crystal & system & method & remark & isotropic ¹⁷O hyperfine coupling [MHz] & principal ¹⁷O hyperfine value (smallest in size) [MHz] & principal ¹⁷O hyperfine value (middle in size) [MHz] & principal ¹⁷O hyperfine value (largest in size) [MHz] \\
\hline
a-InGaZnO4 (cooling rate 3 K/ps) & O atom (neighbours Ga at 1.80 Å (which has 2 O), Ga at 1.87 Å (4 O), In at 2.24 Å (6 O); 2.74 Å from the defect) at an O vacancy holding one H (charge 0; as H on metal; the missing O was bonded to 2 In and 1 Ga; nearest metals Ga at 1.7 Å, In at 2.0 Å, In at 2.4 Å, Ga at 3.3 Å and Zn at 3.4 Å) & HSE06 on r²SCAN geometries & not checked against measurements; a learned potential made the glass; it may ionize in a larger cell; this form is never the stable one in HSE06 & -15.4 & -3.8 & -4.0 & -38.4 \\